Computed values

1. (100)-oriented ZnCdMg$_2$O$_4$ surface [I$\bar{4}$2m, No. 121], t$_{film}$ = 7.1 Å: PBEsol surface energy 2.39 J/m²
2. IrRhGe4 [I41/amd], (110) surface, 4.2 Å film: HSE12+SOC (remark: doubtful: it includes the strain energy of another functional's geometry) surface energy 1.08 J/m²
3. (010)-oriented Bi$_2$AgS$_3$Cl surface [P2$_1$/m, No. 11], t$_{film}$ = 4.0 Å: PET-OMat-S (machine-learned potential) surface energy 0.16 J/m²
4. Ca3Au2AgIn3 [P-62m], (10-10) surface, 13.7 Å film: r2SCAN+SOC (remark: doubtful: it includes the strain energy of another functional's geometry) surface energy 0.95 J/m²